r2SCAN+rVV10 gives Sr₂SiSe₂S₂ [P2₁/m] a distance to the next valence band of 0.45 eV. HSE06 gives La₃Al₂TiO₉ [C2/m] a calculated band gap of 1.25 eV. r2SCAN predicts that PdInBi [F4̄3m] has a states at the Fermi level per eV per atom of its element (Pd 4d) of 0.21, a states at the Fermi level per eV per atom of its element (In 5s) of 0.15, a states at the Fermi level per eV per atom of its element (In 5p) of 0.23, a states at the Fermi level per eV per atom of its element (Bi 6s) of 0.043 and a states at the Fermi level per eV per atom of its element (Bi 6p) of 0.39. HSE06 predicts that Sc₄GeN₃ [P6₃/mmc] has a calculated band gap of 0.00 eV. r2SCAN+rVV10 gives PtGeS₄ [C2/m] an electron mass within layers of 0.50 m_e, an electron density of states mass of 2.1 m_e, an effective density of conduction states at 300 K of 7.6e+19 per cm³, a distance to the next conduction band of 0.96 eV, a hole mass of 0.79 m_e and a hole mass within layers of 0.95 m_e. HSE06 predicts that LiGeCl₃ [R3m] has a calculated least direct gap of 5.33 eV and a calculated band gap with spin-orbit coupling of 5.24 eV. r2SCAN predicts that Pb3O4 [P42/mbc] has an electron mass (in the ab plane) of 0.40 m_e and an electron mass (along c) of 0.45 m_e. r2SCAN shifted to the HSE06 gap gives YSiBO5 [P3121] a refractive index at long wavelengths of 1.75, an electronic permittivity of 3.07, a refractive index at 589 nm of 1.77, a birefringence at long wavelengths of 0.001, a birefringence at 589 nm of 0.002 and a Abbe number of 68. r2SCAN predicts that Mg₅ZnO₆ [C2/m] has a field gradient Vzz (Zn) of 0.32 ×10²¹ V/m², a field gradient's asymmetry (Zn) of 0.29, a quadrupole coupling size (Zn) of 0.958 MHz and a highest NQR line (Zn) of 0.283 MHz. r2SCAN gives BaCu₂Sb₂ [I4/mmm] a states at the Fermi level per eV per atom of its element (Ba 5d) of 0.14, a states at the Fermi level per eV per atom of its element (Cu 3d) of 0.11, a states at the Fermi level per eV per atom of its element (Sb 5s) of 0.023 and a states at the Fermi level per eV per atom of its element (Sb 5p) of 0.34. r2SCAN predicts that Ni₂Ru₂Ir [P2₁/m] has an interband ε2 (3 eV) of 26 and an interband ε2 (5 eV) of 6.9. r2SCAN+rVV10 gives HgRuBr₆ [C2/m] an energy above hull of 16 meV/atom, a cohesive energy of 2.44 eV/atom, a density of 5.60 g/cm³ and a formation energy with spin-orbit coupling of -0.399 eV/atom.